Crystal, Symmetry, Case, Functional, Remark, Result, experiment
cubic Cu3Zn, Pm-3m, -, r²SCAN, -, modulus of elasticity in shear 50 GPa; elastic modulus 136 GPa, -
monoclinic MgBeGeSiN4(0 1 0) surface, Pc, -, r²SCAN, -, IP 5.8 eV, -
CaFe2O4-type CaCo2O4, -, -, HSE, -, computed E_gap 3.5 eV, -
hexagonal TiCrOs6B16, P-6m2, -, r²SCAN, -, heat of formation -0.3 eV atom⁻¹, -
orthorhombic germanium(II) sulfide, Cmcm, -, HSE06 with spin-orbit coupling, -, computed E_gap 0.9 eV, "GeS (orthorhombic, Pnma): band gap = 1.8 eV"
tetragonal ordered Cd0.5Zn0.5SiP2, I-4, -, r2SCANh, -, total (electronic + ionic) dielectric constant 11, -
ScAlCTe, Pna21, -, r²SCAN, -, dh 8.7 pC/N; algebraically smallest principal piezoelectric strain constant under a polar-axis field -9.0 pC/N; largest shear component of the piezoelectric tensor dij 20.1 pC/N; maximum thickness-shear electromechanical coupling coefficient k² 3.1 %, -
trigonal SrZnOTe, P3m1, carriers: holes, "a thermal average over PBEsol's bands (fitted to HSE06's, with spin-orbit coupling)", -, conductivity effective mass of holes from the HSE06 band structure 0.326 mₑ, -
Li2Mn3Co3NiGe3, Imm2, -, r²SCAN, -, B0 127 GPa, -
orthorhombic Pt2TiO6(0 1 0) surface, Pmn21, -, r2SCAN+U, -, surface energy 1.1 J m⁻², -
Mn3Fe3Ge2Te2, C2/m, -, r²SCAN, -, heat of formation -0.2 eV atom⁻¹, -
tetragonal Sr3FeVReO9, P4mm, -, r²SCAN, -, computed E_gap 0.0 eV, -
ilmenite-type lithium metatantalate, -, -, r²SCAN, -, B0 93 GPa, "LiTaO3 (R3c): bulk modulus = 125.9 GPa (single crystal, 298 K, constant E, Reuss value from measured single-crystal elastic constants)"
Mg2WMoN4, P-6m2, -, r²SCAN, -, magnetic moment per atom 0.0 Bohr magnetons per atom, -
orthorhombic LiAl2PS2, Pnnm, -, a fit to the RPA's screening (on r2SCAN's bands), -, screening wavenumber 1.20 Å⁻¹, -
trigonal GeB39As37Te, P3, temperature: 300, Boltzmann equation in r2SCAN, -, average phonon broadening relative to mode frequency at 300 K from the BTE with the r2SCAN functional 0.03 %, -
cubic Nb13Ge3, Fm-3, spin-orbit: if heavy, isotropic Eliashberg theory in r2SCAN, -, isotropic Eliashberg Tc 17.1 K, -
alpha-NbO2, I41/a, (110) surface, r²SCAN, -, surface energy 1.2 J m⁻², -
orthorhombic bismuth iron oxide(1 1 0) surface, Pna21, -, r2SCAN+U, -, IP 5.6 eV, -
NiGa12O19, P1, -, r²SCAN, the magnetic order is undecided, maximum local magnetic moment 1.64 μB; magnetisation μ0M 0.07 T; min(E_non-FM) − EFM 0.0 meV per magnetic atom, -
trigonal RePt2, P-3m1, -, LDA, -, magnetic moment per atom 0.0 Bohr magnetons per atom, -
Y9Sn4S10, Cmmm, -, r²SCAN, -, crystal density 4.89 g/cm³; energy relative to the most stable decomposition products 45 meV/atom; energy of cohesion 5.35 eV atom⁻¹; DOS(EF) 0.35 per eV per atom, -
monoclinic Rb6MnInO6, P21, -, "harmonic phonons (r2SCAN+U, with PBEsol+U's Born charges)", -, "minimum Γ-point optical phonon frequency using r2SCAN with a Hubbard U correction (imaginary modes negative) 33 cm-1; highest Γ-point phonon frequency without LO-TO splitting (r2SCAN+U) 610 cm-1; min ωph(q) over cell-doubling q (r2SCAN+U, < 0 if imaginary) 21 cm-1; largest imaginary phonon frequency (r2SCAN+U, reported as negative, 0 if none) 0 cm-1; upper limit of the r²SCAN+U phonon spectrum 619 cm-1; r²SCAN+U mean phonon frequency ⟨ω⟩ 203 cm-1", -
Li2Ni19Si6O32, C2/m, (001) surface, r²SCAN, -, IP 3.0 eV, -
hexagonal Ba3ScTe5, P63/mcm, -, r2SCAN+rVV10, -, B0 36 GPa, -
cubic red copper oxide, Fd-3m, -, r²SCAN, -, magnetic moment per atom 0.0 Bohr magnetons per atom, -
Na3CaFe2(PO4)3, R-3c, -, r2SCAN+U, -, computed lowest direct bandgap 3.23 eV, -
Mg2Ta2V2O9, P-3c1, -, r²SCAN, -, maximum local magnetic moment 1.95 μB; magnetisation μ0M 0.00 T; min(E_non-FM) − EFM -253 meV per magnetic atom, -
cubic CdMnIn4O8, F-43m, -, r2SCANh, -, V/N 13 Å³ per atom, -
Rb2Ni2Cr3O12, P213, temperature: 300, r2SCAN+U, without scattering by spins, "phonon thermal conductivity κph in the direction where it is highest, from the Boltzmann equation with r2SCAN+U at 300 K 0.90 W/m-K; directionally averaged isotopically pure lattice thermal conductivity κ_lat at 300 K from the Boltzmann transport equation with r²SCAN+U 0.90 W/m-K; a-axis lattice thermal conductivity κ_lat at 300 K (r2SCAN+U, phonon BTE) 0.90 W/m-K; lattice thermal conductivity along the b axis at 300 K (BTE, r2SCAN+U) 0.90 W/m-K; lattice thermal conductivity along the c axis at 300 K (BTE, r2SCAN+U) 0.90 W/m-K", -
orthorhombic lithium indium ditelluride, Pmc21, -, G0W0 from r2SCAN, -, "smallest direct quasiparticle gap from G0W0 on top of r2SCAN 2.24 eV; Eg,dir − Eg (G0W0 on r2SCAN) 0.00 eV", "LiInTe2 (chalcopyrite, I-42d): band gap = 1.46 eV"
monoclinic Zn5In18AlO5N19(0 1 0) surface, Pm, -, r2SCAN+rVV10, -, surface energy 1.4 J m⁻², -